Simulation summary

When CuS in contact with 3C-SiC (001) is calculated with r2SCAN with HSE06 band edges (remark: this method failed its lab check), the n-type Schottky barrier height is -0.16 eV and the p-type Schottky barrier height is 2.38 eV.
We ran r2SCAN+rVV10 with HSE06 band edges on P63/mmc Pt2B(0001) on Fm-3m NiO(100) (remark: this method failed a lab check: a barrier's change between two metals on one substrate) and found that its n-type Schottky barrier height is 2.83 eV and its p-type Schottky barrier height is 1.80 eV.
We ran r2SCAN with HSE06 band edges on YNi in contact with c-BN (001) (remark: this method failed its lab check) and found that its n-type Schottky barrier height is 3.34 eV and its p-type Schottky barrier height is 2.44 eV.
When ScNiGa₂ in contact with Si (110) is calculated with r2SCAN with HSE06 band edges (remark: this method failed its lab check), the n-type Schottky barrier height is 0.30 eV and the p-type Schottky barrier height is 0.82 eV.
When the Sb (0001)/ML SnO junction is calculated with r2SCAN+rVV10 with HSE06 band edges (remark: this method failed a lab check: a barrier's change between two contacts, against spectra), the n-type Schottky barrier height is 1.777 eV and the p-type Schottky barrier height is 2.211 eV.
Measurements on Pd on GaN find a Schottky barrier for electrons of 0.91 eV (n-type, chemically cleaned, air-exposed, I-V). When the Pd (001)/wurtzite-structured GaN (10−10) interface is calculated with r2SCAN+rVV10 with HSE06 band edges, the n-type Schottky barrier height is 1.76 eV.
When Ti₂AlC in contact with ZnO (0001) is calculated with r2SCAN with HSE06 band edges (remark: this method failed its lab check), the n-type Schottky barrier height is -1.26 eV and the p-type Schottky barrier height is 3.76 eV.
Measurements on TiN on HfO2 (monoclinic) find a Schottky barrier for electrons of 2 eV (film, XPS and XAS). When the TiN (001)/HfO₂ (210) (polar orthorhombic hafnia type) interface is calculated with r2SCAN+rVV10 with HSE06 band edges, the n-type Schottky barrier height is 1.77 eV.
When amorphous Si0.9Hf0.1O1.45N0.36 on 4H-SiC is calculated with r2SCAN with hybrid band edges (remark: a learned potential made the glass; this method failed a lab check: barrier for electrons), the conduction band discontinuity (Si₀.₉Hf₀.₁O₁.₄₅N₀.₃₆ minus 4H-SiC) is 2.881 eV.
We ran r2SCAN with hybrid band edges on the amorphous ErYO₃/GaN interface (remark: a learned potential made the glass; this method failed a lab check: barrier for electrons; 4f levels left out) and found that its conduction band discontinuity (ErYO₃ minus GaN) is 1.247 eV.
When PtGe₂ in contact with BP (001) is calculated with r2SCAN with HSE06 band edges (remark: this method failed a lab check: a barrier's change between two contacts on one III–V crystal; this method failed a lab check: a barrier's change between two nitrides or other such compounds on Si or Ge), the n-type Schottky barrier height is 1.27 eV and the p-type Schottky barrier height is 0.67 eV.
We ran r2SCAN+rVV10 with HSE06 band edges on the TaC (100)/ML Sb₂Te₃ junction (remark: this method failed a lab check: a barrier's change between two contacts, against spectra) and found that its n-type Schottky barrier height is -0.362 eV and its p-type Schottky barrier height is 1.096 eV.